Task: estimate the PBEsol on HSE06 geometries result for O_i–Ti_In in bixbyite In2O3 in Ia-3 (charge +2, spin 1/2, on the In site with 6 O at a mean 2.19 Å, about C1 symmetry, nucleus: In with 6 O at 2.09 to 2.27 Å, 2.27 Å from the atom with the most spin) (remark: the isotropic part lacks core polarization).
Answer: Fermi contact hyperfine parameter a of ¹¹⁵In -23.9 MHz and anisotropic ¹¹⁵In hyperfine interaction constant b (A∥ = a + 2b) 0.53 MHz

Task: estimate the r2SCAN on HSE06 geometries result for V_P–Se_P in InP (charge +1, spin 1/2, about C1 symmetry, nucleus: In with 3 P at 2.56 to 2.62 Å and 1 In at 3.29 Å, 4.1 Å from the atom with the most spin) (remark: this charge is never the stable one; the isotropic part lacks core polarization; in a test radical the isotropic part was over 25% off the all-electron value).
Answer: Fermi contact hyperfine parameter a of ¹¹⁵In 1490 MHz and anisotropic ¹¹⁵In hyperfine interaction constant b (A∥ = a + 2b) 55.8 MHz

Q: What does DD-PBE0 on HSE06 geometries give for Mn_Ga–In_Ga in GaN (charge +1, spin 3/2, about C1 symmetry, nucleus: In with 4 N at 2.09 to 2.16 Å, part of the defect, 3.21 Å from the atom with the most spin) (remark: the isotropic part lacks core polarization)?
A: The Fermi contact hyperfine parameter a of ¹¹⁵In is 31.9 MHz and the anisotropic ¹¹⁵In hyperfine interaction constant b (A∥ = a + 2b) is 1.40 MHz.

Q: What does DFT-HSE06 give for Lu_Hf–In_Hf in baddeleyite-type HfO2 (charge -1, spin 1/2, about C1 symmetry, nucleus: In with 7 O at 2.11 to 2.38 Å, part of the defect, 2.28 Å from the atom with the most spin) (remark: this charge is never the stable one; the isotropic part lacks core polarization)?
A: The Fermi contact hyperfine parameter a of ¹¹⁵In is -55.0 MHz and the anisotropic ¹¹⁵In hyperfine interaction constant b (A∥ = a + 2b) is -1.15 MHz.

Q: What does r2SCAN on HSE06 geometries give for W_In–Mg_Zn in InGaZnO4 in P2/m (Ga and Zn ordered in rows, charge +1, spin 1, on the In site with 6 O at a mean 2.19 Å, about C1 symmetry, nucleus: In with 6 O at 2.15 to 2.23 Å, 3.32 Å from the atom with the most spin) (remark: sensitive to the k-mesh; the isotropic part lacks core polarization)?
A: The Fermi contact hyperfine parameter a of ¹¹⁵In is 317 MHz and the anisotropic ¹¹⁵In hyperfine interaction constant b (A∥ = a + 2b) is 2.56 MHz.